Formula & Symmetry & Case & experiment & Method & Result \\
\hline
WS2 & P63/mmc & - & formation enthalpy -0.896 eV/atom (298 K) & HSE06+D3 & E$_{form}$ -0.91 eV per atom \\
Cd$_7$GaP$_{16}$ & P1 & - & - & r²SCANh & magnetization M 0.00 μB/atom \\
CaRu$_2$O$_6$ & P$\bar{3}$1m & - & - & DFT-r2SCAN & E$_{form}$ -1.66 eV per atom \\
double perovskite Ba$_2$MgMoO$_6$ & - & - & - & DFT-r2SCAN & cell volume per atom 13.3 Å^3/atom \\
La$_4$NiS$_3$(111) surface & P2/c & spin-unpolarized & - & DFT-r2SCAN & E$_{vac}$ − E$_F$ 2.49 eV \\
Ni$_2$Cu$_2$Zn$_3$Sn & I$\bar{4}$2d & - & - & DFT-HSE06 & cell volume per atom 13.3 Å^3/atom \\
Ra$_2$ZnTeO$_6$ & P$\bar{3}$m1 & - & - & DFT-r2SCAN & E$_{form}$ -2.13 eV per atom \\
GaAlTe$_3$ & Cm & - & - & DFT-HSE06 & E$_{form}$ -0.49 eV per atom \\
Ca$_3$RuO$_6$ & R$\bar{3}$ & - & - & DFT-r2SCAN & Wulff shape elongation 1; flatness of the Wulff polyhedron 1; percentage area of the main crystallographic form in the equilibrium habit 21 %; mean specific surface energy of the Wulff polyhedron 0.95 J/m2; ΔE$_f$ (5 nm particle) -2.305 eV per atom; equilibrium morphology sphericity 0.96 \\
Fe6GaAl & Cmmm & - & - & DFT-r2SCAN & largest local moment 2.59 μB; net magnetization 1.75 T; absolute DOS spin polarization at E$_F$ 49 %; energy change from FM to the most stable non-FM ordering 44 meV per magnetic atom \\
GeSi$_3$O$_8$ & P3$_2$21 & - & - & DFT-HSE06 & calculated energy band gap 6.97 eV \\
WTe$_2$SO$_{12}$ & P$\bar{1}$ & - & - & r²SCAN+D4 & shear modulus 49 GPa; E 109 GPa \\
Ag$_2$CuPO$_4$ & P1 & - & - & DFT-HSE06 & calculated energy band gap 1.72 eV \\
LaTiSbO$_6$ & P312 & - & - & DFT-HSE06 & calculated smallest direct gap 4.88 eV; calculated energy gap including spin-orbit interaction 4.74 eV; mass per unit volume 5.51 g/cm³; formation energy ΔE$_{cp}$ relative to the most competing phases -13 meV per atom \\
BaPtO3 & C2/m & - & - & DFT-r2SCAN & shear modulus 31 GPa; E 83 GPa \\
Bi$_2$Ti$_2$O$_7$(021) surface & Cc & - & - & DFT-r2SCAN & specific surface energy 0.72 J/m2 \\